DFT results

Y2GeCl2, neutral Cl-on-Ge antisite in a sheet, 45-atom cell | GGA-PBEsol | D(E) averaged from about 0.4 eV below to about 0.4 eV above E$_F$: 0.231 states/eV per atom
Ru5Si3 [Pbam] | HISS | D(E) averaged from about 0.4 eV below to about 0.4 eV above E$_F$: 0.369 states/eV per atom
Ti$_4$GaC$_2$S [P$\bar{6}$m2], neutral Ti-site vacancy (site 1 of 2), 32-site supercell | LAK | D(E) averaged from about 0.4 eV below to about 0.4 eV above E$_F$: 0.351 states/eV per atom
Ba$_2$WInO$_6$ [Fm$\bar{3}$m], Cs incorporated on the Ba sublattice, sublattice concentration 1/8 | GGA-PBEsol | D(E) averaged from about 0.4 eV below to about 0.4 eV above E$_F$: 0.529 states/eV per atom